Simulation summary

When a (001) slab of Nb$_2$W intermetallic (roughly 10 angstroms thick) is calculated with LDA (VWN), the density of states N(E) averaged over approximately E$_F$ ± 0.2 eV is 1.326 states/eV per atom.
We ran r2SCAN on a (110) slab of tetragonal Nb$_2$CrRuN$_2$ (niobium chromium ruthenium nitride) (P4mm) (4.3 Å thick layer) and found that its density of states N(E) averaged over approximately E$_F$ ± 0.2 eV is 0.662 states/eV per atom.
We ran HISS on a (010) slab of Fe$_2$Zr$_3$Si$_4$ (iron zirconium silicide) (approximately 8 Å thick, indexed in the ordered unit cell, with Mn on the outermost Fe sites) and found that its density of states N(E) averaged over approximately E$_F$ ± 0.2 eV is 0.319 states/eV per atom, its spin polarization near the Fermi level is 2.65 % and its largest on-site spin moment is 4.054 μ_B.
When a (110) slab of tetragonal Hf$_3$Zn$_2$ intermetallic (P4/mmm) (9.1 Å thick layer) is calculated with vdW-DF2, the density of states N(E) averaged over approximately E$_F$ ± 0.2 eV is 0.993 states/eV per atom.
When LaAu2ZnGa2 (P-3m1) is calculated with r²SCAN+SOC, the density of states N(E) averaged over approximately E$_F$ ± 0.2 eV is 0.434 states/eV per atom.
When a (110) slab of cubic ZrAu$_2$Al intermetallic (Fm$\bar{3}$m) (9.3 Å thick layer) is calculated with HSEsol, the density of states N(E) averaged over approximately E$_F$ ± 0.2 eV is 0.492 states/eV per atom.
When a (110) slab of triclinic Sc$_8$Hf$_2$Zr intermetallic (P$\bar{1}$) (8.6 Å thick layer) is calculated with r2SCAN, the density of states N(E) averaged over approximately E$_F$ ± 0.2 eV is 1.598 states/eV per atom.
When a (10$\bar{1}$1)-oriented AlB2-type TiB$_2$ surface (12.1 Å thick layer) is calculated with HSE12s, the density of states N(E) averaged over approximately E$_F$ ± 0.2 eV is 0.186 states/eV per atom.
We ran r²SCAN+SOC on rhombohedral Pt$_2$PdSi$_4$ (platinum palladium silicide) (R$\bar{3}$m) and found that its density of states N(E) averaged over approximately E$_F$ ± 0.2 eV is 0.300 states/eV per atom.
When the (110) surface of CrAl (Imma) (8.6 Å film) is calculated with LDA (remark: doubtful), the density of states N(E) averaged over approximately E$_F$ ± 0.2 eV is 0.760 states/eV per atom, the spin polarization near the Fermi level is 5.12 % and the largest on-site spin moment is 2.827 μ_B.
We ran optB88-vdW on a (100) slab of orthorhombic PdAu intermetallic (Pmma) (9.3 Å thick layer) and found that its density of states N(E) averaged over approximately E$_F$ ± 0.2 eV is 0.869 states/eV per atom.
When a (010) film of IrRh2In3 (about 13 Å thick ({110} on the underlying cubic axes), with Zn for the outermost In) is calculated with PBEsol, the density of states N(E) averaged over approximately E$_F$ ± 0.2 eV is 0.456 states/eV per atom.
We ran PBEsol on a (101) slab of Ti$_2$WSi$_2$ (titanium tungsten silicide) (approximately 11 Å thick, indexed in the ordered unit cell, with Hf on the outermost Ti sites) and found that its density of states N(E) averaged over approximately E$_F$ ± 0.2 eV is 0.520 states/eV per atom.
We ran PBEsol on a (100) slab of orthorhombic Ag$_4$Al$_3$ intermetallic (Immm) (6.1 Å thick layer) (remark: doubtful) and found that its density of states N(E) averaged over approximately E$_F$ ± 0.2 eV is 0.449 states/eV per atom.
We ran HISS on a (001) slab of orthorhombic LaCoGe$_2$ (lanthanum cobalt germanide) (Cmcm) (12.6 Å thick layer) and found that its density of states N(E) averaged over approximately E$_F$ ± 0.2 eV is 0.364 states/eV per atom.
When YPd3Au4 (I4/mmm) is calculated with HSE06, the density of states N(E) averaged over approximately E$_F$ ± 0.2 eV is 0.380 states/eV per atom.